compound & case & theory & remark & result \\
\hline
amorphous InGaZnO4 & O atom (bonded to 1 Ga and 3 Zn; 3.56 Å from the defect) at an O vacancy (charge +2; the missing O was bonded to 1 In, 1 Ga and 1 Zn; nearest metals In at 2.2 Å, Ga at 2.4 Å, Zn at 2.7 Å, Zn at 2.8 Å and In at 3.2 Å) & LAK on r2SCAN geometries & such values missed their lab check; a learned potential made the glass & quadrupole coupling C_Q of ¹⁷O 3.00 MHz \\
Ga-Zn-O in the amorphous phase (Ga:Zn at. ratio 1:2) & O atom (bonded to 1 Ga and 2 Zn; 2.94 Å from the defect) at an O vacancy (charge 0; the missing O was bonded to 1 Ga and 2 Zn; nearest metals Zn at 1.4 Å, Ga at 1.5 Å, Zn at 2.2 Å, Ga at 3.2 Å and Ga at 3.5 Å) & LAK on r2SCAN geometries & such values missed their lab check; a learned potential made the glass; the sign means little, as η is near 1 & quadrupole coupling C_Q of ¹⁷O -3.83 MHz \\
In-Zn-O in the amorphous phase (In:Zn at. ratio 1:3) & O atom (bonded to 2 In and 2 Zn; 3.69 Å from the defect) at interstitial H (charge +1; as a hydroxyl; nearest metals Zn at 2.4 Å, Zn at 2.4 Å, Zn at 2.5 Å, Zn at 2.9 Å and Zn at 2.9 Å) & HSE06 on r2SCAN geometries & such values missed their lab check; a learned potential made the glass & quadrupole coupling C_Q of ¹⁷O 2.76 MHz \\
non-crystalline In–Ga–Zn oxide with [In]:[Ga]:[Zn] = 1:3:2 & O atom (bonded to 1 In, 1 Ga and 1 Zn; 2.54 Å from the defect) at an O vacancy (charge 0; the missing O was bonded to 3 Ga; nearest metals Ga at 1.4 Å, Ga at 1.7 Å, Ga at 1.9 Å, Zn at 3.5 Å and Zn at 3.5 Å) & DFT-r2SCAN & such values missed their lab check; a learned potential made the glass & quadrupole coupling C_Q of ¹⁷O 5.54 MHz; field-gradient asymmetry η 0.66 \\